First-principles data

Within r2SCAN+rVV10, the reaction Si2H6 → SiH3* + SiH3* on amorphous HfO₂ with 6.7×10¹⁴ OH/cm² (cell footprint 1.19 nm²) (remark: not checked against measurements; one patch of a glass that a learned potential made; other bonds change too) is found to have an E(adsorbed products) − E(separated reactants) of -0.57 eV.
The reaction Si(OH)(OtBu)3 → Si(OtBu)3* + OH* (Si(OH)(OtBu)3 = tris(tert-butoxy)(hydroxy)silane) at a full inhibitor layer of (dimethylamino)trimethylsilane (bound by SiMe3(NMe2) → SiC5H14N* + ½ H2; 2.0 per nm²) on W(110) (clean surface) (cell footprint 1.48 nm²) was studied in optB88-vdW//r2SCAN+rVV10 (remark: not checked against measurements; a product has no bond to the surface, and might desorb; other bonds change too), where its E(adsorbed products) − E(separated reactants) equals -0.85 eV.
Within optB88-vdW//r2SCAN+rVV10, the reaction Mo(MeCp)(CO)2(NO) → Mo(CO)2(NO)* + MeCp* (Mo(MeCp)(CO)2(NO) = dicarbonyl(methylcyclopentadienyl)(nitrosyl)molybdenum) on amorphous Ta2O5 with 4.7 OH per nm² (1.27 nm² cell) (remark: not checked against measurements; one patch of a glass that a learned potential made; the slab has a lower form) is found to have an annealed-surface reaction energy, separated reactants to adsorbed products of -0.47 eV.
Within rev-vdW-DF2//r2SCAN+rVV10, the reaction TaCl5 → TaCl4* + Cl* at a full inhibitor layer of butanethiol (bound by BuSH → C4H9S* + ½ H2; 5.7 per nm²) on bare Ru(0001) (1.57 nm² cell) (remark: not checked against measurements; the inhibitors move aside, over an unknown barrier) is found to have an E(adsorbed products) − E(separated reactants) of 1.19 eV.
The reaction Mo(CO)3(cht·H)* + H2 → MoH(CO)3* + cht·H2 on amorphous WO3 with 4.1 OH per nm² (a model of tungsten's native oxide), carrying the product of O-H* + Mo(cht)(CO)3 → O-Mo(CO)3(cht·H)* (1.46 nm² cell) was studied in optB88-vdW//r2SCAN+rVV10 (remark: not checked against measurements; one patch of a glass that a learned potential made; other bonds change too; the precursor's own reaction is doubtful), where its E(adsorbed products) − E(separated reactants) equals -0.18 eV, its ΔE, separated reactants → separated products equals 0.86 eV and its energy of desorption of the volatile product equals 1.04 eV.
The reaction GaCl3 → GaCl2* + Cl* at a full inhibitor layer of aniline (bound by aniline → C6H6N* + ½ H2; 4.5 per nm²), less one molecule per cell, on clean (100) surface of TiN (cell footprint 1.78 nm²) was studied in r2SCAN+rVV10 (remark: not checked against measurements), where its E(adsorbed products) − E(separated reactants) equals -2.46 eV.
Within r2SCAN+rVV10, the reaction Si-H* + Ru(acac)2(CO)2 → Si-Ru(acac)(CO)2* + Hacac (Ru(acac)2(CO)2 = bis(acetylacetonato)dicarbonylruthenium) on Si(100)-(2×1), with one H on each dimer atom (2.36 nm² cell) (remark: not checked against measurements) is found to have an E(adsorbed products) − E(separated reactants) of -0.69 eV, a ΔE, separated reactants → separated products of -0.51 eV and an energy of desorption of the volatile product of 0.19 eV.
The reaction Mo(PhEt)2 → Mo(PhEt)* + PhEt (Mo(PhEt)2 = bis(ethylbenzene)molybdenum) on noncrystalline SiO₂ with a surface Si-CH₃ concentration of 4.1 per nm² (cell footprint 1.45 nm²) was studied in HSE06-D3(BJ)//r2SCAN+rVV10 (remark: not checked against measurements; may include the release of crowding strain; one patch of a glass that a learned potential made; the slab may have a lower form), where its ΔE, separated reactants → separated products equals 2.16 eV.